Calculated properties

- ZrTaSe4 (C2/m): r²SCAN+rVV10 near-Fermi-level density of states (DOS, window half-width ≈ 0.2 eV) 0.363 states/eV per atom
- TaRh (P4/nmm): r²SCAN near-Fermi-level density of states (DOS, window half-width ≈ 0.2 eV) 0.843 states/eV per atom
- Pd4Ag2AlZn (P4/mmm): r²SCAN+SOC near-Fermi-level density of states (DOS, window half-width ≈ 0.2 eV) 0.252 states/eV per atom
- VMo8 (I4/mmm), +1.6% biaxial strain parallel to (001): r²SCAN near-Fermi-level density of states (DOS, window half-width ≈ 0.2 eV) 0.528 states/eV per atom, strain-induced change in total energy 12.61 meV/atom, mean in-plane stress (negative in compression) 8.009 GPa
- Sn3Te4 (R-3m), +1.5% biaxial strain parallel to (0001): LDA (VWN) near-Fermi-level density of states (DOS, window half-width ≈ 0.2 eV) 0.263 states/eV per atom
- Zr3NiGe2Si2 (Pmm2), under 10 GPa pressure: r²SCAN near-Fermi-level density of states (DOS, window half-width ≈ 0.2 eV) 0.341 states/eV per atom
- Heusler MnCo2Sn, +1% biaxial strain parallel to (111): r²SCAN near-Fermi-level density of states (DOS, window half-width ≈ 0.2 eV) 0.474 states/eV per atom, ⟨vF⟩ 4.585 10⁵ m/s, spin polarization near EF 8.04 %, maximum site-projected spin moment 3.491 μB, strain-induced change in total energy 2.997 meV/atom, mean in-plane stress (negative in compression) 3.589 GPa; vs observed: unstrained MnCo2Sn (L2_1, Fm-3m): ordered moment = 4 μB (for Mn)
- Y6NiGe2 (P-62m), +2% biaxial (10-10) strain at constant perpendicular cell length: DFT-LDA near-Fermi-level density of states (DOS, window half-width ≈ 0.2 eV) 1.450 states/eV per atom
- silver(II) fluoride (Cmce): HSE06+D3(BJ) near-Fermi-level density of states (DOS, window half-width ≈ 0.2 eV) 0.398 states/eV per atom
- CrB-type scandium monosilicide, +1% biaxial strain parallel to (100): WC near-Fermi-level density of states (DOS, window half-width ≈ 0.2 eV) 0.540 states/eV per atom, ⟨vF⟩ 4.194 10⁵ m/s, strain-induced change in total energy 2.555 meV/atom, mean in-plane stress (negative in compression) 2.133 GPa
- TaTiMo5Pd (Immm), fixed TaTiNb5Pd cell: r²SCAN near-Fermi-level density of states (DOS, window half-width ≈ 0.2 eV) 1.069 states/eV per atom
- Ta3TiW2Pt2 (I4mm): GGA-PBEsol near-Fermi-level density of states (DOS, window half-width ≈ 0.2 eV) 0.775 states/eV per atom